Computed values

compound; space group; theory; formation energy per atom [eV per atom]
Ta₄Nb₄CP₇; Imm2; PET-OMat-S (machine-learned potential); -0.81